Computed values

Within GFN1-xTB (tight binding), GaInN2 (Pmmn) is found to have a volume of 15 Å³ per atom.
Within GW (G₀W₀@PBE), GeSi (Pmm2) (under biaxial strain of +1.5% in the (001) plane) is found to have a calculated band gap of 0.6 eV. As measured, Si0.5Ge0.5 (alloy, amorphous) has an optical gap of 1.45 eV (film, hydrogenated a-Si,Ge:H, about 50 at.% Ge, glow discharge, Tauc plot).